Calculated properties

S₆As₄O₆ (space group #166) by G0W0 from r2SCAN, before the exciton => computed fundamental gap from G0W0 without electron–hole interaction 4.15 eV
zinc pertechnetate (space group #147) by G0W0 from r2SCAN, before the exciton => computed fundamental gap from G0W0 without electron–hole interaction 5.42 eV
RbLi2ErBr4Cl2 (space group C2) by G0W0 from r2SCAN, before the exciton (remark: 4f levels left out) => computed fundamental gap from G0W0 without electron–hole interaction 7.93 eV
Sn₂₃O₄₄ (space group #10) by G0W0 from r2SCAN, before the exciton => computed fundamental gap from G0W0 without electron–hole interaction 1.98 eV
Be2PtS3 (space group P-4m2) by G0W0 from r2SCAN, before the exciton => computed fundamental gap from G0W0 without electron–hole interaction 2.37 eV
AsCl5 (space group Pmmn) by G0W0 from r2SCAN, before the exciton => computed fundamental gap from G0W0 without electron–hole interaction 3.76 eV
ilmenite-type ZnSnO3 (space group R-3) by G0W0 from r2SCAN, before the exciton => computed fundamental gap from G0W0 without electron–hole interaction 3.74 eV
PbAg₃Li₃Br₈ (space group #160) by G0W0 from r2SCAN, before the exciton => computed fundamental gap from G0W0 without electron–hole interaction 3.79 eV
Be₆SiO₈ (space group #36) by G0W0 from r2SCAN, before the exciton => computed fundamental gap from G0W0 without electron–hole interaction 10.33 eV
MoGa₂N₄ (space group #148) by G0W0 from r2SCAN, before the exciton => computed fundamental gap from G0W0 without electron–hole interaction 3.11 eV
Lu2O3 (space group Ia-3) by G0W0 from r2SCAN, before the exciton => computed fundamental gap from G0W0 without electron–hole interaction 5.89 eV
NaCaTiTaO6 (space group Pc) by G0W0 from r2SCAN, before the exciton => computed fundamental gap from G0W0 without electron–hole interaction 4.47 eV
AcKS₂ (space group #166) by G0W0 from r2SCAN, before the exciton => computed fundamental gap from G0W0 without electron–hole interaction 4.51 eV
lithium titanyl phosphate (space group #62) by G0W0 from r2SCAN, before the exciton => computed fundamental gap from G0W0 without electron–hole interaction 6.10 eV
rubidium auride (space group #221) by G0W0 from r2SCAN, before the exciton => computed fundamental gap from G0W0 without electron–hole interaction 1.56 eV
C₁₂H₁₁BNF₃ (space group #1) by G0W0 from r2SCAN, before the exciton => computed fundamental gap from G0W0 without electron–hole interaction 4.24 eV
TeSeO₄ (space group #46) by G0W0 from r2SCAN, before the exciton => computed fundamental gap from G0W0 without electron–hole interaction 4.97 eV
AlZnSbTe (space group #31) by G0W0 from r2SCAN, before the exciton => computed fundamental gap from G0W0 without electron–hole interaction 2.35 eV